DFT results

Formula; Case; Theory; eQV_zz/h (⁶⁷Zn) [MHz]; Voronoi atomic spin population ρ [electrons]
B4 ZnO; In_Zn-Vac_Zn associate, charge 0, spin 1/2, about C1 symmetry, nucleus: Zn with 4 O at 1.94 to 2.00 Å, 2.0 Å from the atom with the most spin; r2SCAN on HSE06 geometries; 13.1; 0.011